We ran r2SCAN on BaSrTi2O6 [Cm] (+4.5% biaxial strain in (001), no Poisson relaxation) and found that its lowest optical phonon frequency at Γ (imaginary shown as negative) is 45.48 cm^-1, its mean electronic dielectric constant ε_∞ is 4.816 and its isotropically averaged refractive index n(λ → ∞) is 2.195. When Ba0.5Sr0.5TiO3 (alloy, Pm-3m) is measured, the electronic permittivity is 5.43 (298 K, square of refractive index, film deposited at 25% OMR, refractive index squared). When Ba0.5Sr0.5TiO3 (alloy, perovskite, Pm-3m) is measured, the refractive index is 2.19 (film, at 850 nm, average over 800-900 nm, Swanepoel envelope).

When zinc-blende GaSb [F-43m] is calculated with PBE, the V/N is 30.0 Å^3/atom.

When ScBi2FeO6 [R3] is calculated with SevenNet-0 (machine-learned potential), the Voigt–Reuss–Hill shear modulus is 39.58 GPa, the polycrystalline Young's modulus (Hill) is 101.8 GPa, the C11 is 161.5 GPa, the C12 is 79.01 GPa, the C13 is 36.47 GPa and the C33 is 113.4 GPa.

When Ta2TiN3 [P-6] is calculated with PET-OMat-S (machine-learned potential), the Voigt–Reuss–Hill shear modulus is 159.7 GPa, the polycrystalline Young's modulus (Hill) is 398.0 GPa, the C11 is 455.2 GPa, the C12 is 180.2 GPa, the C13 is 125.8 GPa and the C33 is 581.2 GPa.

We ran PBEsol on SnSi3C4 [Amm2] and found that its unit-cell parameter a is 3.199 angstrom, its cell length b is 6.418 angstrom, its length of lattice vector c is 9.074 angstrom, its theoretical density is 4.474 g/cm3, its mean nearest-neighbor separation is 1.915 angstrom and its shortest Sn–neighbor distance in the first coordination shell is 2.073 angstrom.

When InAlGe [P63/mmc] is calculated with PET-OMat-S (machine-learned potential) (remark: doubtful: it relaxed to a cell whose proportions differ from the given one's by over 8%), the lowest optical phonon frequency at Γ (imaginary shown as negative) is -91.14 cm^-1.

We ran PBE on SnC3 [P-4m2] and found that its C33 is 473.6 GPa, its C44 is 124.3 GPa, its ν (Hill average) is 0.237, its estimated Vickers hardness (empirical correlation) is 18.97 GPa, its longitudinal wave velocity of the polycrystalline aggregate is 7.685 km s⁻¹ and its shear sound speed (polycrystalline) is 4.511 km s⁻¹.

When MoPdGe [P4/nmm] is calculated with PET-MAD-S 1.6 (machine-learned potential) (remark: without LO-TO splitting), the top zone-centre optical mode is 235 cm^-1.

We ran LDA on CoAl [R-3m] (AFM, alternating (11-20) planes) and found that its net magnetic moment μ is 0.00 Bohr magnetons per atom.

When Ca2H3PO6 [P-62m] (uniaxial [0001] strain of +1.2%) is calculated with LDA, the harmonic average of the effective mass of holes over crystal directions is 1.247 m₀, the strain-induced change in total energy is 0.488 meV per atom and the longitudinal stress in uniaxial tension (+) or compression (−) is 1.335 GPa.

When InAlN2 [P3m1] is calculated with PBE (remark: doubtful), the mean electronic dielectric constant ε_∞ is 6.181 and the isotropically averaged refractive index n(λ → ∞) is 2.486.

We ran HSE06@PBE on GeSn3Si2N8 [C2] (biaxial ε_∥ = +1.5%, (001) plane) and found that its calculated smallest valence-to-conduction band gap at the same k-point is 2.415 eV.

We ran SevenNet-l3i5 (machine-learned potential) on cubic perovskite KMgH3 (biaxial ε_∥ = -0.75%, (001) plane) and found that its strain-induced change in total energy is 0.324 meV per atom and its mean biaxial stress (tension positive) is -0.539 GPa.

When Ga7P4Sb3 [Cm] (Cm ordering, 33% unlike pairs) is calculated with PBE, the V/N is 24.4 Å^3/atom.

We ran PBE+U on VWO5 [Pmn21] (AFM, alternating (001) planes) (remark: doubtful: it includes the strain energy of another functional's geometry) and found that its relative energy vs. FM start is -1.40 meV per V atom.

We ran MACE-MPA-0 (machine-learned potential) on ilmenite-type MgSnO3 [R-3] and found that its ΔE_f is -2.24 eV/atom.